Computed values

DFT (r2SCAN) run on MnV2S4 [C2/m] finished: mean Bader charge (Mn) = 1.27 e, mean Bader charge (V) = 1.50 e, mean Bader charge (S) = -1.07 e
DFT (r2SCAN) run on ScNi2Zn [Fm-3m, no. 225] finished: mean Bader charge (Sc) = 1.52 e, mean Bader charge (Ni) = -0.72 e, mean Bader charge (Zn) = -0.08 e
DFT (r2SCAN) run on TiRh3Ge2 [P63/mmc, no. 194] finished: mean Bader charge (Ti) = 1.55 e, mean Bader charge (Rh) = -0.70 e, mean Bader charge (Ge) = 0.27 e
r²SCAN+rVV10 run on TlTbTe2 [R-3m, no. 166] finished: mean Bader charge (Tl) = 0.50 e, mean Bader charge (Tb) = 1.76 e, mean Bader charge (Te) = -1.13 e
r²SCAN+rVV10 run on K2NiVSe4 [Fddd, no. 70] finished: mean Bader charge (K) = 0.83 e, mean Bader charge (Ni) = 0.35 e, mean Bader charge (V) = 1.38 e, mean Bader charge (Se) = -0.85 e
DFT (r2SCAN) run on CaCu6As2 [P4/mmm, no. 123] finished: mean Bader charge (Ca) = 1.46 e, mean Bader charge (Cu) = 0.04 e, mean Bader charge (As) = -0.85 e
DFT (r2SCAN) run on ScPtCu2 [Pmmn, no. 59] finished: mean Bader charge (Sc) = 1.63 e, mean Bader charge (Pt) = -1.31 e, mean Bader charge (Cu) = -0.16 e
r²SCAN+rVV10 run on C12H12CuN8 [P-1, no. 2] finished: mean Bader charge (Cu) = 1.14 e, mean Bader charge (C) = 0.17 e, mean Bader charge (N) = -0.50 e, mean Bader charge (H) = 0.07 e
DFT (r2SCAN) run on Ca2Ni2RhGe2 [Pmma, no. 51] finished: mean Bader charge (Ca) = 1.37 e, mean Bader charge (Ni) = -0.41 e, mean Bader charge (Rh) = -0.72 e, mean Bader charge (Ge) = -0.60 e
DFT (r2SCAN) run on Ni7Pt5 [P2, no. 3] finished: mean Bader charge (Ni) = 0.33 e, mean Bader charge (Pt) = -0.46 e
DFT (r2SCAN) run on Co2Ir [Pnma, no. 62] finished: mean Bader charge (Co) = 0.34 e, mean Bader charge (Ir) = -0.67 e
r²SCAN+rVV10 run on C30H28CuN8O6S2 [P-1, no. 2] finished: mean Bader charge (Cu) = 1.24 e, mean Bader charge (C) = 0.24 e, mean Bader charge (O) = -0.75 e, mean Bader charge (N) = -0.92 e, mean Bader charge (H) = 0.10 e, mean Bader charge (S) = 0.20 e